At the GGA-PBEsol level, cubic tetracobalt nitride (Co₄N) in Pm3̄m (-2% [111] uniaxial strain) shows a total magnetic moment per atom of 1.23 Bohr magnetons per atom.
At the GAM level, hexagonal CdCaAsH in P6₃mc (remark: doubtful) shows a static relative permittivity of 23.0.